First-principles data

HSE06 run on InNb₄B₂P [P6̄m2, hexagonal] finished: theoretical band gap = 0.0 eV
r2SCAN run on CoSn2 [I4/mcm] finished: theoretical band gap = 0.0 eV
HSE06 run on SnInAlSrO₆ [R3, rhombohedral] finished: theoretical band gap = 3.7 eV
HSE06 run on CaSb2HfO6 [R3], on the lattice of CaSb2TiO6 finished: theoretical band gap = 4.0 eV
r²SCAN+SOC run on VZrHf₂N₄ [Pmm2, orthorhombic] finished: theoretical band gap = 0.0 eV
HSE06 run on Mg5ZnO6 [R32], +1% biaxial strain in the (0001) plane, other dimensions held finished: theoretical band gap = 4.3 eV
HSE06 run on Sn₂AsS [R3̄m, rhombohedral] finished: theoretical band gap = 0.0 eV
HSE06 run on TaRb₂FrO₄ [I4̄2m, tetragonal] finished: theoretical band gap = 4.8 eV
PBEsol run on CdZnPtRh [Pmmm, orthorhombic], on the lattice of RhPtZnIn finished: theoretical band gap = 0.0 eV
rev-vdW-DF2 run on MoHfSi₂C₄ [P3m1, trigonal], +2% biaxial strain in the (0001) plane finished: theoretical band gap = 0.0 eV
TPSS run on Pt₅Rh [Cmmm, orthorhombic], +3% biaxial strain in the (010) plane, other dimensions held finished: theoretical band gap = 0.0 eV
HSE06 run on InScY₂N₄ [Cmmm, orthorhombic] finished: theoretical band gap = 1.9 eV
GW (G0W0@HSE06) run on PbBa₄O₅ [I4, tetragonal], +2% biaxial strain in the (001) plane finished: theoretical band gap = 3.9 eV
r2SCAN run on Bi₂GeO₅ [Cmc2₁, orthorhombic], +1% biaxial strain in the (001) plane finished: theoretical band gap = 3.1 eV; vs experimental value: Bi2GeO5 (orthorhombic, Cmc21): optical gap 3.35 eV (powder, nanostructure, from absorption edge near 370 nm, nanosheet microflowers, UV-vis diffuse reflectance)
HSE12s run on LuCsTe₂ [R3̄m, rhombohedral] finished: theoretical band gap = 2.0 eV
LDA run on CdPb₄Te₅ [Immm, orthorhombic] (remark: doubtful: the gap is so narrow that the bands may be crossed or inverted) finished: theoretical band gap = 0.1 eV